Simulation summary

formula, symmetry, case, theory, remark, result
HfZrMoRh intermetallic, F4̄3m, "Rh_Zr⁰ center, relative to the pure elements, supercell of 32 atoms", HSE06 hybrid DFT, doubtful: it includes the strain energy of another functional's geometry, formation energy 0.94 eV
CrNi₅ intermetallic, P6̄2m, -, HSE06 hybrid DFT, -, density of states within about 0.2 eV of the Fermi level 0.392 states/eV per atom; spin polarisation near the Fermi level -22.90 %; largest spin moment on one atom 2.952 μB
Ti₃Pt₂Ga intermetallic, P4/mmm, "Ge_Ga center, 1 out of 4", HSE06 hybrid DFT, -, substitution energy -0.07 eV
ScIn3Al4N8, P3m1, -, r2SCAN meta-GGA, -, lattice constant a 3.314 Å; lattice constant c 21.56 Å
trirutile MgO₆Ta₂, -, "Mo_Mg center, 1 out of 4", HSE06 hybrid DFT, -, lattice constant a 4.775 Å; lattice constant c 9.103 Å; mean distance from the doped site to its 6 nearest neighbours 2.131 Å; change in volume per atom 1.291 %
CGe₂Si₇, R3m, -, GGA-PBEsol, -, lowest optical phonon at the zone centre (negative if imaginary) 58.72 cm⁻¹
RhPdIn₂ intermetallic, P4/mmm, "Pd_Rh⁰ center, relative to the pure elements, supercell of 32 atoms", r2SCAN meta-GGA, -, formation energy -0.02 eV
CsKPdH2, I4mm, "(110) surface, 9.0 Å film", r2SCAN meta-GGA, -, electron affinity 1.44 eV
Ti5Co3Al2, P4/mmm, -, PET-OMat-S (machine-learned potential), -, bulk modulus 131 GPa
yttrium zinc selenide (Y₆ZnSe₅), C2/m, -, BEEF-vdW, -, density of states within about 0.4 eV of the Fermi level 0.393 states/eV per atom
La₃Pt₂In₃ intermetallic, P6̄2m, "(101̄0) face, 20.2 Å thin film", optPBE-vdW, doubtful, density of states within about 0.2 eV of the Fermi level 0.737 states/eV per atom
hexagonal Laves phase Ir₂Mg(101̄0), -, 8.9 Å thin film, optPBE-vdW, -, density of states within about 0.2 eV of the Fermi level 0.769 states/eV per atom
Se₂TeZn₃, Imm2, "Sb_Se center, 1 out of 10", r2SCAN meta-GGA, -, substitution energy 2.50 eV
elpasolite Cs₂CuF₆K, -, "O_F center, 1 out of 24", r2SCAN+D4, -, calculated widest gap near the Fermi level 0.771 eV; calculated gap between filled and empty levels 0.000 eV
Co₃PtPd₂ intermetallic, C2/m, "(100) face, 10.9 Å thin film", r2SCAN+rVV10, -, density of states within about 0.2 eV of the Fermi level 0.892 states/eV per atom; spin polarisation near the Fermi level -68.85 %; largest spin moment on one atom 2.194 μB
molybdenum gallium oxide (MoGaO₄), I4₁md, "(110) face, 6.9 Å thin film", GGA-PBEsol, doubtful, work function 5.13 eV